DFT results

BiTeS$_{4}$ in P$\bar{1}$, triclinic by DFT-r2SCAN → ρ 4.06 g/cm³, decomposition energy (negative if stable) 41 meV per atom, cohesive energy per atom 2.87 eV/atom
zinc tungsten oxide Zn$_{3}$WO$_{5}$ in P3, trigonal by DFT-r2SCAN → ρ 7.36 g/cm³, decomposition energy (negative if stable) 104 meV per atom, cohesive energy per atom 4.65 eV/atom
K$_{2}$Nb$_{3}$SbO$_{11}$ in C2, monoclinic by DFT-r2SCAN → ρ 5.11 g/cm³, cohesive energy per atom 5.76 eV/atom
calcium manganese osmium oxide Ca$_{2}$MnOsO$_{6}$ in P2$_{1}$/c, monoclinic by r2SCAN+U → ρ 6.15 g/cm³, decomposition energy (negative if stable) -5 meV per atom
iron aluminum boride Fe$_{3}$Al$_{2}$B$_{2}$ in Cmmm, orthorhombic by DFT-r2SCAN → ρ 5.77 g/cm³, decomposition energy (negative if stable) 29 meV per atom, cohesive energy per atom 5.06 eV/atom, DOS(E$_{F}$) 0.34 per eV per atom
intermetallic Ag$_{2}$IrGa in P2$_{1}$/m, monoclinic by DFT-r2SCAN → ρ 12.46 g/cm³, decomposition energy (negative if stable) 20 meV per atom, cohesive energy per atom 4.13 eV/atom, DOS(E$_{F}$) 0.23 per eV per atom
GeTaSe$_{4}$ in Cmc2$_{1}$, orthorhombic by r2SCAN+rVV10 → ρ 6.88 g/cm³, decomposition energy (negative if stable) 77 meV per atom, cohesive energy per atom 4.41 eV/atom
AgBi$_{2}$SbO$_{6}$ in Pm, monoclinic by r2SCAN+rVV10 → ρ 8.55 g/cm³, cohesive energy per atom 4.11 eV/atom
copper scandium oxide CuSc$_{3}$O$_{6}$ in P$\bar{1}$, triclinic by DFT-r2SCAN → ρ 4.52 g/cm³, decomposition energy (negative if stable) 36 meV per atom, cohesive energy per atom 6.32 eV/atom
CuRuO3 in P1 by DFT-r2SCAN → ρ 6.88 g/cm³, decomposition energy (negative if stable) 45 meV per atom, cohesive energy per atom 4.72 eV/atom, DOS(E$_{F}$) 0.24 per eV per atom
NaReSiO6 in R-3 by DFT-r2SCAN → ρ 3.86 g/cm³, decomposition energy (negative if stable) 118 meV per atom, cohesive energy per atom 5.58 eV/atom
BiGeNbSe$_{6}$ in P1, triclinic by r2SCAN+rVV10 → ρ 5.89 g/cm³, decomposition energy (negative if stable) 118 meV per atom, cohesive energy per atom 3.74 eV/atom